## bare monoclinic HfO2(001), surface Hf atom (bonded to 6 O; 0.8 Å below the adsorbate-free surface's top heavy atom) beside intact adsorbed SiMe3Cl, coverage 0.95 per nm²
r2SCAN on r2SCAN+rVV10 geometries results
remark: the surface is metastable, as it has a lower form; at best metastable, as a reacted form is lower; a bond of the surface opens
Hf Bader charge (ground state): 2.64 e
Q$_{Bader}$ of Hf (final state, incl. core-hole charge): 2.77 e